Compound; System; Method; Remark; Result
Si(100)-2×1:H, with a single H on every dimer atom; reaction TiBr4 → TiBr3* + Br* (opening one of the surface's Si-Si bonds), supercell area of 1.18 nm²; optB88-vdW//r2SCAN+rVV10; r2SCAN+rVV10 missed its lab check on barriers; "activation barrier (from the adsorbed state) 1.34 eV; transition-state energy (relative to the separated reactants) 0.82 eV"
methylated a-SiO2 (SiOCH model) with 2.8 Si-CH3 and 1.4 OH per nm²; reaction O-H* + SiH(NMe2)3 → O-SiH(NMe2)2* + HNMe2 (SiH(NMe2)3 = tris(dimethylamino)silane), supercell area of 1.45 nm²; optB88-vdW//r2SCAN+rVV10; "r2SCAN+rVV10 missed its lab check on barriers; a higher saddle may lie on the way; one patch of a glass that a learned potential made; the slab may have a lower form"; "activation barrier (from the adsorbed state) 0.46 eV; transition-state energy (relative to the separated reactants) -0.60 eV"
β-Si3N4(0001) with 6.0 OH and 6.0 NH per nm², carrying the product of O-H* + MoOF4 → O-MoOF3* + HF; reaction MoOF3* + H2 → MoHF3(OH)*, 1.50 nm² cell; rev-vdW-DF2//r2SCAN+rVV10; "not checked against measurements; the precursor's own reaction is doubtful; the slab has a lower form"; "activation barrier (from the adsorbed state) 2.15 eV; transition-state energy (relative to the separated reactants) 2.05 eV; reaction energy (from the separated reactants to the adsorbed products, with the surface annealed) 1.10 eV"
Si0.5Ge0.5(100)-(2×1), with one H on each dimer atom; etch step (*Ge)2(*SiH)GeF + HF(g) → (*Ge)2GeF2 + *SiH2 (HF breaking the Ge-Si dimer bond), cell area 1.22 nm²; rev-vdW-DF2//r2SCAN+rVV10; "r2SCAN+rVV10 missed its lab check on barriers; one random arrangement of the alloy"; "activation barrier (from the adsorbed state) 1.41 eV; transition-state energy (relative to the separated reactants) 0.99 eV; reverse barrier 1.68 eV"